DFT results

| Compound | System | Theory | Remark | Relaxation volume in charge state +1 with the Fermi level at the valence band maximum [Å³] | Relaxation volume of the defect with charge +1, electron chemical potential at the CBM [Å³] |
|---|---|---|---|---|---|
| monoclinic HfO2 | La–Ta complex (La_Hf–Ta_Hf), charge-state-specific ground-state geometry | DD-r2SCAN | not checked against measurements | 9.8 | 11.0 |